{"compound": "BaFe2P4O14", "space_group": "C2/c, No. 15", "system": "at 300 K", "method": "r2SCAN+U", "cubic anharmonic force as a percentage of the harmonic force at classical thermal displacements": 13, "percent of heat-carrying phonon scattering due to four-phonon processes": 13, "percentage of κ_lat carried by phonon coherences": 33}